* β1-Ni3Si: r2SCAN lattice constant a 3.464 Å [expt.: a = 3.497 Å (L1_2)]